DFT results

SiC (space group P63mc), N on C's site at the triple Shockley stacking fault (5,3) on (0001), 4H polytype, Zhdanov numbers counted towards the Si face, charge +1, relative to its hexagonal site in the bulk on the polar fault's lower-energy side | HSE06 on r²SCAN geometries (VASP) (remark: not checked against measurements; uncertain by about 0.01 eV from the potential step across the fault) | site energy at 0.9 Å from the fault center toward the cation face (cubic stacking) 0.242 eV | E_site (cubic stacking, 1.6 Å from the fault midplane toward the anion face) 0.155 eV | E_site (cubic stacking, 4.1 Å from the fault midplane toward the anion face) 0.090 eV
single Pb adatom on free-standing pristine graphene | RPBE on r²SCAN+rVV10 geometries (remark: the same calculation in r2SCAN+rVV10 missed its lab check) | −ΔE_ads at the most stable site, relative to the free atom -0.03 eV | energy at the penetration transition state, referenced to the free atom 12.51 eV
bare Mo(110) slab, intact adsorbed BuNH2, adsorbate coverage of 0.89 per nm² | r²SCAN on r²SCAN+rVV10 geometries | work function Φ of the adsorbate/substrate system 3.58 eV
polar Pca2₁ HfO2 containing Ni on 3.12% of cation sites together with compensating O-site vacancies on 1.56% of O sites, unstressed, one Hf31NiO63 special quasi-random structure, single-domain, long axis labelled 1, positive 3 along the polarization relative to the fluorite parent phase | LDA (remark: not checked against measurements) | elastic stiffness coefficient c11 (Voigt notation) 405 GPa | elastic stiffness coefficient c22 (Voigt notation) 399 GPa | elastic stiffness coefficient c33 (Voigt notation) 394 GPa | elastic stiffness coefficient c23 (Voigt notation) 138 GPa | elastic stiffness coefficient c13 (Voigt notation) 133 GPa | elastic stiffness coefficient c12 (Voigt notation) 163 GPa
amorphous HfO2/amorphous Al2O3 heterostructure, Hf atom (bonded to 6 O at 1.99 to 2.63 Å; 2.1 Å from the defect's centre; 2.8 Å into the amorphous HfO2 from the interface) at an O vacancy (charge 0; 1.7 Å into the amorphous HfO2 from the interface) in a stack | HSE06 ΔSCF (remark: atoms' shifts narrowly missed their lab check; one small model of the interface; the frozen core made Hf's shifts 21% too large in test molecules) | Hf 4f core-level shift relative to the same atom in the defect-free structure -0.37 eV
m-HfO2, substitutional Ti on the Hf site, minimum-energy configuration at every charge state | HSEsol (remark: the supercell may bias an open shell's anisotropy; not checked against measurements) | change in formation energy per unit tensile biaxial strain in the (001) plane for charge state +1 with the Fermi level at the valence band maximum 105 meV/% | first derivative of the defect formation energy with respect to tensile strain, [100] uniaxial stress, q = +1, Fermi level pinned at the top of the valence band 52 meV/%
B1-phase ZnO with Mg occupying 58.3% of cation sites, zero pressure, one Mg28Zn20O48 SQS | r²SCAN (remark: not checked against measurements) | lattice constant a 4.232 Å
nonpolar o-phase (Pbcn) Hf0.5Zr0.5O2 (001) film with 6 layers of metal ions and vacuum on both sides, indices in the a, b, c = 5.0, 5.7, 5.2 Å setting, Hf/Zr alternating plane by plane, adsorbate-free | r²SCAN+rVV10 (remark: not checked against measurements; the k-mesh can miss a band edge) | electron affinity from the bulk CBM, averaged over both surfaces 2.41 eV
the reaction CH3CH(CH3)NC(CH3)NC(CH3)CH3* + O* → CH3CH(CH3)NC(CH3)NC(CH2)CH3* + OH* on Cu(111) | harmonic transition-state theory on optB88-vdW//rev-vdW-DF2 (remark: the same calculation in rev-vdW-DF2 missed its lab check on barriers) | log₁₀(k1/s⁻¹), forward step, per site with θ = 1 for each adsorbed reactant, T = 200 °C 13.0 | log₁₀(k1/s⁻¹), forward step, per site with θ = 1 for each adsorbed reactant, T = 300 °C 13.1 | log₁₀(k1/s⁻¹), forward step, per site with θ = 1 for each adsorbed reactant, T = 400 °C 13.1 | lg(k_rev/s⁻¹) at 300 °C, site-normalised, unit coverages 6.3
polar orthorhombic (Pca21) HfO2 with C on 3.12% of the cation sites, stress-free, one quasi-random Hf31CO64 cell | r²SCAN+rVV10 (remark: not checked against measurements) | direction-averaged optical permittivity 4.66
Al2O3/SiO2 on Si(001), O atom (bonded to 2 Si at 1.60 to 1.67 Å with an angle of 139°; 3.3 Å from the defect's centre; 0.8 Å into the amorphous SiO2 from the Si/SiO2 interface at the channel's lower face) at a Si dangling bond (backed by three Si) (charge -1; 0.3 Å into the Si from the Si/SiO2 interface at the channel's lower face) in a stack | PBEsol ΔSCF on HSE06 geometries (remark: atoms' shifts narrowly missed their lab check; one small model of the interface) | O 1s core-level shift relative to the same atom in the defect-free structure -0.44 eV | O 1s core-level shift in the initial-state approximation, with respect to the same atom in the absence of the defect -0.42 eV | ΔEB^final(O 1s), screening term only, vs. the same atom without the defect -0.02 eV
SiCl4 adsorbed on bare monoclinic ZrO2(-111), coverage 0.75 per nm², reacted: split into SiCl3 (on O and Zr) and Cl (on Zr), 1 Si-Cl bond opened | r²SCAN+rVV10 (remark: not checked against measurements; other products may be lower) | E_ads for reactive adsorption from the gas phase (negative if exothermic) -2.92 eV